Calculations on RuInGa (space group Fdd2, no. 43) with HSE06 yield a calculated E_g^dir of 1.18 eV.
Calculations on Li2TeO4 (space group Imma) with HSE06 yield a calculated E_g^dir of 3.89 eV.